intermetallic Ir8Ni3 [C2/m, #12] | MACE-MPA-0 (machine-learned potential) | formation energy: 0.01 eV/atom